DFT results

MACE-MPA-0 (machine-learned potential) gives tetragonal Mg3N4W (I-42m) a second-order elastic constant C44 of 78.17 GPa, a Hill-averaged Poisson ratio of 0.300, a longitudinal wave velocity of the polycrystalline aggregate of 6.473 km/s, a polycrystalline shear wave velocity of 3.462 km/s and a Debye characteristic temperature from elastic data of 485.8 K.
r2SCAN gives orthorhombic FeLiMgO3 (Imm2) (uniaxial strain ε = -1.5% along [001]) a unit-cell edge length a of 2.960 Å, a b-axis lattice constant of 4.090 Å, a c of 8.787 Å, a theoretical density of 4.218 g/cm^3, a nearest-neighbor distance averaged over all atoms of 2.037 Å and a minimum first-shell coordination distance d_min of O of 2.020 Å.
r2SCAN gives Ta2Nb2VN5 (P-6m2) (-3% biaxial strain in the (0001) plane) a volume of 9.9 Å^3/atom.
r2SCAN predicts that rhombohedral HgPb3S3Se (R3m) has a reciprocal of the direction-averaged inverse hole effective mass of 0.580 m_0.
WC gives rhombohedral Al2Ca (R-3m) a density of states within about 0.2 eV of the Fermi energy of 0.487 states/eV per atom and a Fermi-surface average of vF of 6.757 10⁵ m/s.
SOGGA predicts that C14H14N4O6 (P-1) (remark: doubtful: it includes the strain energy of another functional's geometry) has a formation enthalpy of -0.40 eV/atom.
PET-MAD-S 1.6 (machine-learned potential) gives MgRuGa (Amm2) a formation enthalpy of -0.27 eV/atom.
r²SCAN+rVV10 predicts that PbZnSTe (I-4m2) (remark: doubtful: it includes the strain energy of another functional's geometry) has a formation enthalpy of -0.38 eV/atom.
PBEsol gives tetragonal NOVY (P4/mmm) a maximum local spin moment of 2.123 Bohr magnetons.
PBEsol0 predicts that InGaMgO4 (R3m) (-0.8% biaxial strain in the (0001) plane) has a calculated direct gap Eg,dir of 4.538 eV.
HSE06 gives monoclinic Au6Sn5 (C2/c) a volume of 22.5 Å^3/atom.
PBEsol predicts that tetragonal CuO4Y2 (I4/mmm) (lattice parameters set to Ce2CuO4 values) has a density of states within about 0.2 eV of the Fermi energy of 0.105 states/eV per atom, a GH of 47.17 GPa, an aggregate Young's modulus Y (VRH) of 124.7 GPa, a second-order elastic constant C11 of 236.1 GPa, a second-order elastic constant C12 of 139.3 GPa and a second-order elastic constant C13 of 28.53 GPa.
PBEsol gives trigonal Ag3FrS2 (P-3m1) a lowest optical-branch frequency at the BZ center (negative for an imaginary mode) of 40.46 cm^-1, a mean clamped-ion dielectric constant of 4.907, a static refractive index n(0) averaged over directions of 2.215 and a refractive index difference ne − no of -0.399.
LDA predicts that Fe2MnPdNi4 (P4/mmm) has an incompressibility of 209 GPa.
r2SCAN gives monoclinic Cu2MnS3SeSi (Cm) (pressure: 7.5 GPa) a magnetization M of 0.62 μB per atom.
HSEsol predicts that orthorhombic La2NiSb (Pnma) (uniaxial strain ε = -1% along [001]) has a volume of 26.6 Å^3/atom.
LDA (VWN) predicts that CrPt4CoP (P4/mmm) has a density of states within about 0.2 eV of the Fermi energy of 1.141 states/eV per atom, a spin polarization ratio near the Fermi energy of 85.63 % and a maximum local spin moment of 2.371 Bohr magnetons.
r²SCAN+D3(BJ) gives triclinic C11H20N2O3 (P1) (remark: doubtful) a reciprocal of the direction-averaged inverse hole effective mass of 4.041 m_0.
r2SCAN gives 15R-zinc sulphide (under +0.75% shear between [1-100] and [11-20]) a nearest-neighbor distance averaged over all atoms of 2.332 Å, a minimum first-shell coordination distance d_min of Zn of 2.331 Å and a distance from zinc to the furthest atom in its first coordination sphere of 2.337 Å.
PET-OMat-S (machine-learned potential) predicts that orthorhombic Co4Ga3V (Cmcm) has an incompressibility of 170 GPa.
r2SCAN predicts that Na2Sb2SeS3 (R-3m) (remark: doubtful: the cell's symmetry or starting geometry may have kept it from a lower structure) has a formation enthalpy of -0.74 eV/atom.
RS-DDH gives rhombohedral CrF6Ga (R-3) a maximum local spin moment of 2.859 Bohr magnetons.
vdW-DF-cx gives CaYCo2Al (Imm2) a calculated energy band gap of 0.00 eV.
r2SCAN predicts that orthorhombic Ag3Co5 (Pmm2) has a unit-cell edge length a of 2.636 Å, a b-axis lattice constant of 8.539 Å, a c of 4.822 Å, a theoretical density of 9.457 g/cm^3 and a nearest-neighbor distance averaged over all atoms of 2.525 Å.